At the PBEsol ΔSCF on r2SCAN geometries level, Sr_Hf-Vac_O in baddeleyite-type hafnium dioxide (charge 0, on the O site with 3 Hf at 2.04 to 2.14 Å, atom: Sr with 7 O at 2.27 to 3.09 Å, part of the defect) (remark: such values missed their lab check, which had only other elements) shows a Sr 3d XPS chemical shift vs. Sr on the Hf site (q = -2) of 1.43 eV.